Computed values

Crystal & Space group & Case & Method & Formation energy per atom [eV per atom] \\
\hline
Cu2SnPS4F & #4 & spin polarisation off & r2SCAN+rVV10 & -0.70 \\
La3Co2C3 & #14 & - & r2SCAN & -0.24 \\
Hf2V5Ni3 & P21/m & - & r2SCAN & -0.23 \\
CuMgMo2N3 & #6 & - & r2SCAN & -0.71 \\
Cu4Si3 & #166 & - & r2SCAN & 0.01 \\
GaNbO3 & P-1 & - & r2SCAN & -2.26 \\
Cu2CoSe3 & #9 & - & HSE06+D3 & -0.19 \\
V3CrFe2 & #123 & - & r2SCAN & -0.07 \\
BaZnW2Te6 & #12 & - & r2SCAN & -0.54 \\
GeWO5 & Cc & - & r2SCAN+rVV10 & -2.06 \\
Y6Fe3Ni & #187 & - & r2SCAN & 0.04 \\
Ba3BiSnO4 & #129 & - & r2SCAN & -2.05 \\
LaBiSnS5 & #62 & - & r2SCAN+rVV10 & -1.11 \\
FeP2O7 & #4 & - & r2SCAN+U & -2.06 \\
Ca2SnPF3 & #164 & - & r2SCAN & -2.93 \\
Sc3HfIrPt3BiSb3 & #160 & - & PBEsol & -1.04 \\
Y2Cr3Sn5 & #74 & - & r2SCAN & -0.35 \\
Ti7Si & #229 & - & r2SCAN & -0.15 \\
BiNi2ScO6 & #26 & - & r2SCAN+U & -1.76 \\
Ni6SiO8 & #225 & - & r2SCAN+U & -1.60 \\
LaNb6Ga4B8 & #65 & spin polarisation off & r2SCAN & -0.61 \\
ScIn5Al6O18 & #26 & - & HSE06 & -2.51 \\
CaPt3P2F2 & #2 & spin polarisation off & r2SCAN & -1.81 \\
Sc2Mn3Al2B3 & #12 & - & r2SCAN & -0.37 \\
TiBN2 & #4 & - & r2SCAN & -1.59 \\
MgNiFeRuO6 & #146 & - & r2SCAN & -1.63 \\
BaSrGa2Se5 & #15 & - & r2SCAN & -1.47 \\
ZrMo2O7 & P-1 & - & r2SCAN+rVV10 & -2.59 \\
Ga2TiO2 & #164 & - & r2SCAN & -1.76 \\
AuNbSbTe4 & #36 & - & r2SCAN+rVV10 & -0.23 \\
Ti7Ge & #187 & - & r2SCAN & -0.13 \\
ZrSn2O6 & P21/c & - & r2SCAN+rVV10 & -2.54 \\